{"compound": "interstitial H near the interface of orthorhombic Hf0.5Zr0.5O2(100) on amorphous SiO2", "system": "1.8 Å into the amorphous SiO2 from interface 1, bonded to 1 O at charge +1, bonded to 1 Si at charge -1", "method": "TASK", "remark": "one site in one model; shallow levels aren't counted", "stable charge with the Fermi level at the VBM of orthorhombic Hf0.5Zr0.5O2 [e]": 1, "stable charge with the Fermi level at the CBM of orthorhombic Hf0.5Zr0.5O2 [e]": -1}
{"compound": "interstitial-type H defect near the interface of an orthorhombic Hf0.5Zr0.5O2(100) layer on non-crystalline Al2O3", "system": "1.4 Å into the orthorhombic Hf0.5Zr0.5O2 from interface 1, bonded to 1 O + 1 Zr at charge +1, bonded to 2 Hf + 1 Zr at charge -2", "method": "HSE", "remark": "one site in one model; shallow levels aren't counted", "stable charge with the Fermi level at the VBM of orthorhombic Hf0.5Zr0.5O2 [e]": 1, "stable charge with the Fermi level at the CBM of orthorhombic Hf0.5Zr0.5O2 [e]": -1}